gallium arsenide (No. 216), pure shear stress on the (111) plane in the [1-10] direction by r²SCAN (remark: on a coarse k-mesh that may miss the band edges) → band gap at the r2SCAN maximum stress 0.00 eV
layered hexagonal (held flat) AlN with Y on 25% of the cation sites, with the dopants filling adjacent basal planes in turn, stress-free, Al36Y12N48 cell by HSE06 on r2SCAN+rVV10 geometries (remark: not checked against measurements) → ΔE relative to wurtzite 293.9 meV per formula unit
clean W(110) surface, C atom (bonded to 3 H and C) of intact adsorbed Si(nPr)Cl3, θ = 0.88 nm⁻² by r2SCAN+rVV10 (remark: at best metastable, as a reacted form is lower) → smallest bond length d(C–H) 1.09 Å, longest C–H bond length 1.10 Å, interatomic distance between bonded C atoms 1.52 Å, vertical distance above the highest heavy atom of the adsorbate-free surface 3.9 Å
organosilicate glass (SiCOH) with one methyl group to each Si (modelled as Si22C22O33H66), reaction Si-O + CH3OH → Si-OCH3 + H-O of one molecule with one Si-O bond, at one 1.63 Å bond picked for a low transition state, with the attacked Si bonded to 3 O and 1 C, and the leaving O to 2 Si at an angle of 132° to the bond by rev-vdW-DF2 on r2SCAN+rVV10 geometries (remark: not checked against measurements; the glass is a bond-switching model) → ΔE(free molecule + empty glass → pre-reaction complex) -0.47 eV
fluorinated (111) facet of bixbyite-structured Y2O3 carrying 3.1 bridging fluorine atoms per square nanometer, after taking up 2.1 HF per square nanometer, 1.94 nm^2 surface supercell by HSE06//r2SCAN+rVV10 → E_VBM − E_vac for the upper half of the slab -6.31 eV, lowest unoccupied state in the upper half of the slab, referenced to the vacuum level -1.15 eV
surface reaction SiHCl3_ad → SiCl3_ad + H_ad on Si-terminated TaSi2(10-12) in the presence of 7.9 coadsorbed Br per nm², cell cross-section 1.53 nm^2 by RPBE//rev-vdW-DF2 (remark: the layer has a lower arrangement that the search missed; the barrier may be too high, as the path starts above the reactants' lowest state; the surface itself rearranges; the layer rearranges into a higher form than its reference, and a lower one may exist; may include a further rebuilding of the surface) → transition-state energy referenced to the vapour-phase reactant 3.11 eV
bare Cu(111), C atom (bonded to O and 2 Co; one of 2 alike) of intact adsorbed Co2(CO)8, coverage 1.14 per nm² by r2SCAN+rVV10 (remark: at best metastable, as a reacted form is lower) → C–O bond length 1.17 Å, smallest bond length d(C–Co) 1.93 Å, longest C–Co bond length 1.98 Å, vertical distance above the highest heavy atom of the adsorbate-free surface 2.6 Å
rocksalt BaO with 1 Ba replaced by Ca in a supercell of 16 formula units, R3m, cell relaxed at zero pressure, pseudocubic frame with a ≤ b ≤ c by PBEsol (remark: the same calculation in PBEsol on the r2SCAN+rVV10 structure missed its lab check) → ε∞,aa 4.28, ε∞ along b 4.28, ε∞ (E ∥ c) 4.28
cubic scandium oxide, Zn_i migration, path: the lowest for long-range travel, charge +2 by PBEsol (remark: not checked against measurements) → migration barrier 0.74 eV, pressure derivative of the migration barrier, dE_m/dP 5.1 Å^3, dE_m/dε for in-plane biaxial strain, (001) plane (ε > 0 in tension, min. over orientations) -95 meV/%, highest slope of migration energy vs. tensile biaxial strain in the (001) plane among hop orientations -33 meV/%, (∂Em/∂ε)_min over orientations, uniaxial stress along [110], tension positive -79 meV/%, upper limit over orientations of the slope of hopping barrier versus tensile strain, uniaxial loading along [110] 39 meV/%
H_i in the interfacial region of Al2O3 on Si(001), 0.2 Å into the amorphous Al2O3 from interface 1, the upper (001) face of Si against Al2O3, bonded to 1 O at charge +1, bonded to 1 Si at charge -1 by HSE06 (remark: one site in one model; includes a wider rearrangement of the stack; not converged with the cell's size; its depth differs with its charge; this method missed its lab check; includes rebonding) → total mass-weighted displacement, +1/-1 22.7 amu^½ Å
(101) surface of α-cristobalite SiO2 with 4.9 Q³ silanols/nm², band of the rock of CH3 bonded to Si (the highest in wavenumber of 3 such; 3 modes per cell) at the reacting site before the step O-SiMe3* + GaMe3 → O-GaMe2* + SiMe4 (earlier: SiMe3(NMe2) binds at O-H and loses NMe2 as HNMe2), supercell cross-section 1.6 nm² by r2SCAN+rVV10 → proportion of the band due to the named motion 69 %
substitutional Pd at the Ir site 3.5 Å below the Si-terminated IrSi(011) surface, lattice parameters b < a < c by RPBE on rescaled rev-vdW-DF2 geometries (remark: the same calculation in rev-vdW-DF2 missed its lab check on pure metals) → substitution energy of Pd for Ir relative to bulk Pd and bulk Ir -0.07 eV
Ti2AlC (No. 194), zirconium diffusion by exchange with a vacancy, substitutional on the Al site, paired with V_Al by optB86b-vdW on r2SCAN geometries (remark: the same calculation in r2SCAN missed its lab check; an upper bound; diffusion in real samples may be far faster) → Q with thermal equilibrium vacancies (relative to bulk Al) 3.82 eV
PtAl2 (Fm-3m), interstitial I, most stable site, I takes a site of Pt and pushes that atom out, I next to 8 Al and 1 Pt, host Pt displaced off the lattice sites by r²SCAN (remark: rough, from a coarse k-mesh) → relaxation volume ΔV_rel 27.9 Å^3
Ni_6/ZnO(10-10) (wurtzite, bare surface), unreacted with the surface by PBEsol (remark: the same calculation in r2SCAN+rVV10 missed its lab check) → energy of the heaped or upright form relative to the flat-lying form -0.18 eV
clean Mo(110) surface, band of the Pt-C stretch of CH3 bonded to two Mo and Pt (mixed with the Pt-C stretch of CH3 bonded to Pt; one mode per cell) at the reacting site after the step Pt(MeCp)Me3 → Pt(MeCp)Me2* + Me*, supercell cross-section 1.1 nm² by PBEsol (remark: not checked against measurements; other bonds also changed, which the equation doesn't show; the product may have lower forms) → infrared band strength per cell for out-of-plane polarisation 0.4 km/mol